According to hybrid DFT (HSE06), As1 Ga2 In2 P2 Sb1 (P2, No. 3) has a heat of formation of -0.3 eV/atom. According to DFT (PBEsol), ZrNi6P4 (P-6m2) has a heat of formation of -0.7 eV/atom. At the DFT (PBEsol) level, As2 La1 Ta1 (R-3m, No. 166) shows a heat of formation of -0.9 eV/atom. At the DFT (r2SCAN) level, Ga1 N6 Sc5 (Cm, No. 8) shows a heat of formation of -1.6 eV/atom. According to r2SCAN+SOC, Hf1 P2 Ti3 (I4mm, No. 107) has a heat of formation of -1.2 eV/atom. At the hybrid DFT (HSE06) level, Zn2GeSiSb3P (P1) shows a heat of formation of -0.1 eV/atom. At the DFT (PBEsol) level, F6 Rb1 Tc1 (Fm-3m, No. 225) shows a heat of formation of -2.3 eV/atom. At the vdW-DF-cx level, Ag1 Cu1 In1 Sc1 (F-43m, No. 216) (remark: doubtful: it includes the strain energy of another functional's geometry) shows a heat of formation of -0.3 eV/atom. According to r2SCAN+rVV10, C4 Hf1 Si2 Ta1 (P3m1, No. 156) has a heat of formation of -0.1 eV/atom. According to DFT (LDA), ZrCuGe2 (P4/nmm) has a heat of formation of -0.6 eV/atom. According to DFT (LDA), Pb4 Se3 Te3 Zn2 (Cm, No. 8) has a heat of formation of -0.4 eV/atom. According to MACE-MPA-0 (machine-learned potential), Li1 O2 Y1 (P6_3/mmc, No. 194) has a heat of formation of -3.0 eV/atom. At the hybrid DFT (HSE06) level, C1 Ta4 (I4_1/amd, No. 141) shows a heat of formation of -0.1 eV/atom. According to MACE-MPA-0 (machine-learned potential), Hf4InC2As (P-6m2) has a heat of formation of -0.9 eV/atom. At the DFT (LDA) level, CdAc2O4 (I4/mmm) shows a heat of formation of -2.8 eV/atom. At the WC level, Ba2 Mo1 O6 Sr1 (Fm-3m, No. 225) shows a heat of formation of -2.7 eV/atom. According to r2SCAN+rVV10, Nb4Ag3 (P6/mmm) (remark: doubtful: it includes the strain energy of another functional's geometry) has a heat of formation of 0.3 eV/atom. According to DFT (r2SCAN), NbWHfC3 (P3m1) has a heat of formation of -0.1 eV/atom. At the OFR2 level, Al7 P1 Sb6 (I-4m2, No. 119) (remark: doubtful: it includes the strain energy of another functional's geometry) shows a heat of formation of -0.2 eV/atom. According to SevenNet-l3i5 (machine-learned potential), Mg5 S1 Se3 Te1 (R3m, No. 160) has a heat of formation of -1.2 eV/atom. At the AM05 level, Mo9 Nb2 W1 (Immm, No. 71) (remark: doubtful: it includes the strain energy of another functional's geometry) shows a heat of formation of -0.1 eV/atom. According to r2SCAN+SOC, As1 Mo3 P2 (P-6m2, No. 187) has a heat of formation of -0.6 eV/atom. At the SevenNet-0 (machine-learned potential) level, Ag1 Ba1 Si3 (I4mm, No. 107) shows a heat of formation of -0.2 eV/atom. According to PET-OMat-S (machine-learned potential), Ir1 P2 Y1 (I-4m2, No. 119) has a heat of formation of -1.0 eV/atom. According to DFT (PBEsol), Be2 N3 P1 (Cmc2_1, No. 36) has a heat of formation of -1.1 eV/atom. According to hybrid DFT (HSE06), As1 Ga6 N2 P2 Sb1 (P1, No. 1) has a heat of formation of -0.2 eV/atom. At the DFT (PBEsol) level, Ca1 La2 Zn3 (P4/mmm, No. 123) shows a heat of formation of -0.3 eV/atom. At the MACE-MPA-0+D3(BJ) (machine-learned potential) level, Ba1 O6 Sr1 Zn4 (C2/m, No. 12) shows a heat of formation of -2.0 eV/atom. According to DFT (PBEsol), Hf1 Mg2 O6 Ti1 (R3, No. 146) has a heat of formation of -3.1 eV/atom. At the DFT (r2SCAN) level, Ge1 Pt3 Si2 Ti2 Zr1 (Cm, No. 8) shows a heat of formation of -1.1 eV/atom. At the DFT (LDA) level, In1 Si1 Ti6 (P-6m2, No. 187) shows a heat of formation of -0.3 eV/atom. At the PET-OMat-S (machine-learned potential) level, Cu2 Sn1 Y2 (Cmmm, No. 65) shows a heat of formation of -0.5 eV/atom.